Computed values

GeSb2Se4 (space group R-3m), -2.25% strain applied along the [0001] axis by rVV10 => E(ε) − E(0) 1.798 meV/atom, applied uniaxial stress (σ > 0 for tension) -0.974 GPa
Ge3Si2C (space group I-4m2) by r2SCAN meta-GGA => formation enthalpy 0.4 eV atom⁻¹
LuAuO (space group P4/nmm) by GGA-PBEsol => bulk modulus B0 103 GPa
TaVPd2Al2 (space group P-4m2) by GGA-PBEsol => elastic constant C44 69.85 GPa, Poisson's ratio (Voigt–Reuss–Hill average) 0.329, polycrystalline P-wave velocity 5.416 km s⁻¹, transverse acoustic velocity vT in polycrystalline form 2.733 km s⁻¹, Debye temperature derived from elastic moduli 353.4 K
RbZn4P2As (space group P4/mmm) by MS1 => V/N 21 Å³ per atom
RbCs2P (space group Fm-3m) by HSE06 hybrid DFT => D_calc 3.935 g/cm^3, mean nearest-neighbour distance 3.742 Å, a-axis lattice constant 8.641 Å, average Cs-site bond length (8 nearest neighbors) 3.742 Å
V3MoSi2 (space group Cmmm), constrained to the Ti3MoSi2 lattice by r2SCAN meta-GGA (remark: without LO-TO splitting) => highest-frequency Γ mode without LO–TO splitting 319 cm⁻¹
BaSrZrS4 (space group P2_1/m) by EV93 => electron effective mass m* 0.86 m_0
NiPtF6 (space group R-3) by r2SCANh => magnetic moment 0.2 μ_B/atom [experimental value: saturation moment per atom 0.136 μB (LiSbF6 type, 4.2 K, magnetization vs 1/H)]
CrAl2Ga2 (space group Fmmm) by vdW-DF3-opt1 => Debye temperature derived from elastic moduli 493.4 K
NaGeP (space group R3m) by vdW-DF => formation enthalpy -0.3 eV atom⁻¹
Pb2HgSnSe4 (space group R-3m) by HSE06 hybrid DFT => calculated Eg 0.5 eV
Hf2TiMoN4 (space group P2/m) by GGA-PBEsol => frequency of the lowest Γ-point optical mode (negative values denote imaginary frequencies) -146.8 cm⁻¹
LaPdCo4 (space group Cmmm) by r2SCAN meta-GGA => frequency of the lowest Γ-point optical mode (negative values denote imaginary frequencies) -58.32 cm⁻¹
CaAu3Al2 (space group P6/mmm) by MS-PBEl => calculated Eg 0.0 eV
AuSn2Sb (space group R3m) by r2SCAN meta-GGA => formation enthalpy 0.0 eV atom⁻¹